| Crystal | Symmetry | System | Theory | Remark | Result |
|---|---|---|---|---|---|
| MnIrCoAl | F-43m | neutral Al vacancy, 32-atom cell | TM | - | density of electronic states g(E) within roughly 0.4 eV on either side of the Fermi level 0.703 states/eV per atom; spin polarization P close to the Fermi level 67.25 %; M<sub>tot</sub> per cell 29.27 Bohr magnetons; largest atomic spin magnetic moment 3.011 Bohr magnetons |
| Sc<sub>5</sub>Ir<sub>6</sub>Sn | C2/m | - | BEEF-vdW | - | density of electronic states g(E) within roughly 0.4 eV on either side of the Fermi level 0.357 states/eV per atom |
| Fe<sub>4</sub>Co<sub>3</sub>Pd | I4/mmm | point defect Ru<sub>Co</sub> (next to 4 Co and 8 Fe), 1 in 12 | HSE12s | - | density of electronic states g(E) within roughly 0.4 eV on either side of the Fermi level 0.260 states/eV per atom; spin polarization P close to the Fermi level -13.50 %; M<sub>tot</sub> per cell 76.84 Bohr magnetons; largest atomic spin magnetic moment 3.590 Bohr magnetons |
| Ba<sub>2</sub>MgRuO<sub>6</sub> | Fm-3m | point defect Fe<sub>Mg</sub>, 1 in 4 | HSE | not the ground state | density of electronic states g(E) within roughly 0.4 eV on either side of the Fermi level 0.027 states/eV per atom; spin polarization P close to the Fermi level 96.26 %; M<sub>tot</sub> per cell 14 Bohr magnetons; largest atomic spin magnetic moment 4.158 Bohr magnetons |
| NbPdSi | Pnma | - | r2SCAN+rVV10 | - | density of electronic states g(E) within roughly 0.4 eV on either side of the Fermi level 0.527 states/eV per atom |
| Ru<sub>6</sub>CoAg | P4/mmm | neutral point defect Ag<sub>Co</sub>, 32-atom cell | GGA-PBEsol | - | density of electronic states g(E) within roughly 0.4 eV on either side of the Fermi level 1.335 states/eV per atom |
| Ba<sub>2</sub>MgGa<sub>7</sub> | P-4m2 | - | TM | - | density of electronic states g(E) within roughly 0.4 eV on either side of the Fermi level 0.302 states/eV per atom |
| W<sub>7</sub>Mo | R-3m | - | GGA-PBEsol | - | density of electronic states g(E) within roughly 0.4 eV on either side of the Fermi level 0.558 states/eV per atom |
| cobalt diselenide | Fd-3m | - | HSE | - | density of electronic states g(E) within roughly 0.4 eV on either side of the Fermi level 0.339 states/eV per atom |
| Fe<sub>6</sub>GaGe | P4/mmm | - | r²SCAN | - | density of electronic states g(E) within roughly 0.4 eV on either side of the Fermi level 0.461 states/eV per atom; spin polarization P close to the Fermi level -10.99 %; largest atomic spin magnetic moment 2.618 Bohr magnetons |
| tantalum disilicide | P3<sub>2</sub>12 | point defect Pd<sub>Ta</sub>, 1 in 9 | optPBE-vdW | doubtful: the average over energy may be far from the value at the Fermi level itself, and can even change the other way | density of electronic states g(E) within roughly 0.4 eV on either side of the Fermi level 0.319 states/eV per atom |
| ZrTaC<sub>2</sub> | R-3m | - | HSE | - | density of electronic states g(E) within roughly 0.4 eV on either side of the Fermi level 0.205 states/eV per atom |
| Sc<sub>3</sub>Te<sub>4</sub> | Cmmm | point defect La<sub>Sc</sub> (site 1 of 2), 1 in 12 | HSE | - | density of electronic states g(E) within roughly 0.4 eV on either side of the Fermi level 0.311 states/eV per atom |
| ScTa<sub>2</sub>Fe<sub>9</sub> | C2/m | - | r²SCAN | - | density of electronic states g(E) within roughly 0.4 eV on either side of the Fermi level 0.619 states/eV per atom; spin polarization P close to the Fermi level -5.37 %; largest atomic spin magnetic moment 2.473 Bohr magnetons |
| Y<sub>2</sub>Sc<sub>4</sub>Ge<sub>3</sub>O<sub>2</sub> | I4/mmm | neutral point defect Va<sub>Ge</sub> (9-fold site), 33-atom cell | HSE | - | density of electronic states g(E) within roughly 0.4 eV on either side of the Fermi level 0.462 states/eV per atom |
| Al<sub>2</sub>AsSb | R-3m | point defect Bi<sub>Sb</sub>, 1 in 13 | HISS | - | density of electronic states g(E) within roughly 0.4 eV on either side of the Fermi level 0.257 states/eV per atom |
| Lu<sub>5</sub>Ga<sub>3</sub>O | Fmmm | neutral point defect Va<sub>Ga</sub> (14-fold site), 36-atom cell | HISS | - | density of electronic states g(E) within roughly 0.4 eV on either side of the Fermi level 0.455 states/eV per atom |
| Y<sub>2</sub>TaPt<sub>9</sub> | P4/mmm | neutral point defect Ta<sub>Pt</sub> (site 4 of 4), 24-atom cell | GGA-PBEsol | - | density of electronic states g(E) within roughly 0.4 eV on either side of the Fermi level 0.454 states/eV per atom |
| LaNiO3 | R-3c | V substituting for La, 1 in 8 | GGA-PBEsol | doubtful | density of electronic states g(E) within roughly 0.4 eV on either side of the Fermi level 0.419 states/eV per atom; M<sub>tot</sub> per cell 0.000 Bohr magnetons; largest atomic spin magnetic moment 0.000 Bohr magnetons; spin polarization P close to the Fermi level -7.64 % |
| LaRu2Si2N | I4/mmm | Ge substituting for Si, 25% Ge | HISS | - | density of electronic states g(E) within roughly 0.4 eV on either side of the Fermi level 0.167 states/eV per atom |
| Nb5Si3 | Fmmm | - | mBEEF | - | density of electronic states g(E) within roughly 0.4 eV on either side of the Fermi level 0.394 states/eV per atom |
| LaCu<sub>4</sub>AsP<sub>2</sub> | P4/nmm | neutral point defect Va<sub>La</sub>, 32-atom cell | SOGGA | - | density of electronic states g(E) within roughly 0.4 eV on either side of the Fermi level 0.288 states/eV per atom |
| L12 Fe<sub>3</sub>Ge | - | point defect Bi<sub>Ge</sub>, 1 in 8 | GGA-PBEsol | - | density of electronic states g(E) within roughly 0.4 eV on either side of the Fermi level 1.007 states/eV per atom; spin polarization P close to the Fermi level -51.64 %; M<sub>tot</sub> per cell 49.32 Bohr magnetons; largest atomic spin magnetic moment 2.147 Bohr magnetons |
| C15 TiCr<sub>2</sub> | - | point defect Cu<sub>Cr</sub>, 1 in 16 | GGA-PBEsol | - | density of electronic states g(E) within roughly 0.4 eV on either side of the Fermi level 0.835 states/eV per atom |
| BaMgZnGa<sub>2</sub> | I-4m2 | - | DFT-LDA | - | density of electronic states g(E) within roughly 0.4 eV on either side of the Fermi level 0.481 states/eV per atom |
| Sr<sub>3</sub>NbTi<sub>2</sub>O<sub>9</sub> | P-3m1 | - | BLYP | - | density of electronic states g(E) within roughly 0.4 eV on either side of the Fermi level 0.188 states/eV per atom |
| Zr3GeSi | C2/m | Sb substituting for Si, 1 in 6 | HSE | - | density of electronic states g(E) within roughly 0.4 eV on either side of the Fermi level 0.562 states/eV per atom |
| IrGe<sub>4</sub> | P3<sub>1</sub>21 | point defect Ca<sub>Ir</sub>, 1 in 6 | rMS-RPBEl | - | density of electronic states g(E) within roughly 0.4 eV on either side of the Fermi level 0.316 states/eV per atom |
| AgSn<sub>2</sub>TeSe<sub>3</sub> | R-3m | neutral point defect N<sub>i</sub>, 28-atom cell | DFT-LDA | - | density of electronic states g(E) within roughly 0.4 eV on either side of the Fermi level 0.296 states/eV per atom |
| NpN | Fm-3m | Y substituting for Np, 1 in 16 | GGA-PBEsol | - | density of electronic states g(E) within roughly 0.4 eV on either side of the Fermi level 1.939 states/eV per atom; spin polarization P close to the Fermi level 67.65 %; M<sub>tot</sub> per cell 42.14 Bohr magnetons; largest atomic spin magnetic moment 2.387 Bohr magnetons |
| Ta<sub>3</sub>Cr<sub>8</sub>Ga | P3m1 | neutral point defect Va<sub>Cr</sub> (site 1 of 4), 36-atom cell | r2SCAN+rVV10 | - | density of electronic states g(E) within roughly 0.4 eV on either side of the Fermi level 0.767 states/eV per atom |
| Hf<sub>2</sub>TaSe<sub>6</sub> | R-3 | - | revTPSS | - | density of electronic states g(E) within roughly 0.4 eV on either side of the Fermi level 0.385 states/eV per atom |